DFT results

formula; case; functional; remark; result
a-Al2O3 with 7.2 OH/nm²; reaction O-H* + AlMe3 → O-AlMe2* + CH4 (first ligand exchange), 1.11 nm² supercell; HSE06-D3(BJ)//r²SCAN+rVV10; "not checked against measurements; one patch of a glass that a learned potential made"; "reactant adsorption energy (negative if bound) -1.87 eV; energy change on going from the separated reactants to the separated products -3.34 eV; energy of the adsorbed products relative to the separated reactants, before desorption -3.57 eV; desorption energy of the gas-phase product 0.23 eV"
a-SiO2 (4.1 OH/nm²); "reaction O-Si(NCO)3* + H2O → O-Si(NCO)2(OH)* + HNCO (co-reactant's ligand exchange; following O-H* + Si(NCO)4 → O-Si(NCO)3* + HNCO; the grafted Si is bonded to one O of the surface), cell area 1.45 nm²"; rev-vdW-DF2//r²SCAN+rVV10; "not checked against measurements; one patch of a glass that a learned potential made"; "E_ads before reaction (negative = bound) -0.51 eV; final-state energy with the by-product desorbed, referenced to the isolated reactants -0.23 eV; reaction energy ΔEr before product desorption, referenced to the separated reactants -0.93 eV; E_des of the gas-phase product 0.70 eV"
clean InP(110); reaction Ti(NMe2)4 → Ti(NMe2)3* + NMe2* (dissociative adsorption), 1.47 nm² supercell; HSE06-D3(BJ)//r²SCAN+rVV10; not checked against measurements; "reactant adsorption energy (negative if bound) -1.75 eV; reaction energy from separated reactants to product -1.37 eV; reaction energy ΔE, separated reactants → product, at the most favorable site found -1.41 eV"
GaSb(110) surface without adsorbates; "reaction In(CH3)3(g) → In(CH3)2* + CH3* (dissociative adsorption; In(CH3)2 goes to the Sb atom and CH3 to the Ga atom) at two bonded surface atoms (bare Ga and bare Sb), 1.58 nm² supercell"; r²SCAN+rVV10; not checked against measurements; "reactant adsorption energy (negative if bound) -0.71 eV; reaction energy from separated reactants to product -1.68 eV"
Ge(110), with one H on each top Ge atom; etch step (*Ge)(*GeH)2Ge• + CF3I(g) → (*Ge)(*GeH)2GeI + CF3(g) (the dangling bond taking I from CF3I), 1.36 nm² cell; r²SCAN+rVV10; not checked against measurements; "E_ads of the reactant (negative if bound) -0.27 eV; ΣE(isolated products) − ΣE(isolated reactants) -0.39 eV; reaction energy before product desorption (relative to isolated reactants) -0.57 eV; desorption energy E_des of the volatile product 0.17 eV"
GaN(10-10) surface without adsorbates; "reaction GeH4(g) → GeH3* + H* (dissociative adsorption; GeH3 goes to the N atom and H to the Ga atom) at two top atoms that face each other across a trough (bare Ga and bare N), 1.32 nm² supercell"; ωB97M-V//r²SCAN+rVV10; not checked against measurements; "reactant adsorption energy (negative if bound) -0.47 eV; reaction energy from separated reactants to product -1.44 eV; reaction energy ΔE, separated reactants → product, at the most favorable site found -1.83 eV"
bare GaAs(001)c(4×4)α slab; "reaction GaCl3(g) → GaCl2* + Cl* (dissociative adsorption; GaCl2 goes to the As atom and Cl to the Ga atom) at the two atoms of one dimer (bare Ga and bare As), at the center dimer of a dimer block, 1.28 nm² supercell"; rev-vdW-DF2//r²SCAN+rVV10; not checked against measurements; "reactant adsorption energy (negative if bound) -1.24 eV; reaction energy from separated reactants to product -0.93 eV"
bare β-Ga2O3(010); etch step CH2F2(g) → CH2F (on 1 O) + F (on 2 Ga), with the surface's O-Ga formed (CH2F2 breaking its C-F bond), 1.37 nm² cell; HSE06-D3(BJ)//r²SCAN+rVV10; "not checked against measurements; the surface is metastable, as it has a lower form"; "E_ads of the reactant (negative if bound) -0.67 eV; product energy relative to the separated reactants -2.29 eV"
β-Si3N4(0001) with NH2 at 6.0 × 10¹⁴ cm⁻² and NH at 6.0 × 10¹⁴ cm⁻²; "reaction Ta-N-H* + Si2Cl6 → Ta-N-Si(SiCl3)Cl2* + HCl (next cycle's ligand exchange; following N-H* + TaCl5 → N-TaCl4* + HCl and then N-TaCl4* + NH3 → N-TaCl3(NH2)* + HCl and then N-TaCl3(NH2)* + NH3 → N-TaCl2(NH2)2* + HCl and then N-TaCl2(NH2)2* + NH3 → N-TaCl(NH2)3* + HCl and then N-TaCl(NH2)3* + NH3 → N-Ta(NH2)4* + HCl; the grafted Ta is bonded to one NH of the surface; SiCl3 = trichlorosilyl), cell area 1.50 nm²"; RPBE//r²SCAN+rVV10; not checked against measurements; E_ads before reaction (negative = bound) -0.08 eV
amorphous InGaZnO4 with 6.9 OH per nm²; reaction O-H* + Sn(iPr)(NMe2)3 → O-Sn(iPr)(NMe2)2* + HNMe2 (first ligand exchange), 1.16 nm² cell; rev-vdW-DF2//r²SCAN+rVV10; "not checked against measurements; one patch of a glass that a learned potential made"; "E_ads before reaction (negative = bound) -1.45 eV; final-state energy with the by-product desorbed, referenced to the isolated reactants -1.50 eV; energy of the separated products relative to the separated reactants for the best site identified -2.00 eV; reaction energy ΔEr before product desorption, referenced to the separated reactants -2.02 eV; E_des of the gas-phase product 0.52 eV"
a-HfO2 with 6.7 OH/nm²; reaction O-H* + Ta(NtBu)(NEt2)3 → O-Ta(NtBu)(NEt2)2* + HNEt2 (first ligand exchange), 1.19 nm² supercell; ωB97M-V//r²SCAN+rVV10; "not checked against measurements; one patch of a glass that a learned potential made"; "reactant adsorption energy (negative if bound) -1.79 eV; ΔE_rxn from the separated reactants to the separated products, at the most favourable site found -2.13 eV"
LaF3(0001) facet; ligand transfer F* + HfCl4 → Cl* + HfFCl3, which hands Cl to a top La atom (originally bonded to 9 F), 1.33 nm² supercell; r²SCAN+rVV10; not checked against measurements; "reactant adsorption energy before reaction (negative means binding) -2.06 eV; energy change of reaction, separated reactants to products after desorption -0.35 eV; ΔE from separated reactants to adsorbed products, prior to desorption -2.16 eV; desorption energy of the volatile product 1.81 eV"
ZnF2(110); ligand transfer F* + SnCl4 → Cl* + SnFCl3, which hands Cl to a top Zn atom (originally bonded to 5 F), 1.65 nm² cell; rev-vdW-DF2//r²SCAN+rVV10; not checked against measurements; "reactant adsorption energy before reaction (negative means binding) -0.97 eV; ΔE from separated reactants to adsorbed products, prior to desorption -1.24 eV; overall reaction energy for the lowest-energy surface structure found, separated reactants to separated products 0.04 eV"
hydroxylated rutile SnO2 (110) surface with terminal and bridging OH densities of 4.7 and 4.7 nm⁻² respectively; reaction O-H* + SnH4 → O-SnH3* + H2 (first ligand exchange), 1.29 nm² supercell; HSE06-D3(BJ)//r²SCAN+rVV10; "not checked against measurements; sensitive to the slab's thickness"; "reactant adsorption energy (negative if bound) -0.39 eV; energy change on going from the separated reactants to the separated products -0.17 eV; ΔE_rxn from the separated reactants to the separated products, at the most favourable site found -0.35 eV; energy of the adsorbed products relative to the separated reactants, before desorption -0.26 eV; desorption energy of the gas-phase product 0.09 eV"
δ-ZnCl2 (100) slab; ligand transfer Cl* + Hacac → acac* + HCl, which hands acac to a top Zn atom (originally bonded to 4 Cl), 1.82 nm² supercell; ωB97M-V//r²SCAN+rVV10; not checked against measurements; "reactant adsorption energy before reaction (negative means binding) -0.81 eV; ΔE from separated reactants to adsorbed products, prior to desorption 0.38 eV; overall reaction energy for the lowest-energy surface structure found, separated reactants to separated products 0.23 eV"
Si(100)-(2×1), with one H on each dimer atom; "reaction Si-H* + Cu(hfac)(vtms) → Si-Cu(vtms)* + Hhfac (ligand exchange on a hydrogen-ended surface; vtms = vinyltrimethylsilane), 1.18 nm² cell"; rev-vdW-DF2//r²SCAN+rVV10; not checked against measurements; "E_ads before reaction (negative = bound) -0.76 eV; final-state energy with the by-product desorbed, referenced to the isolated reactants 0.63 eV; energy of the separated products relative to the separated reactants for the best site identified 0.54 eV; reaction energy ΔEr before product desorption, referenced to the separated reactants 0.03 eV; E_des of the gas-phase product 0.60 eV"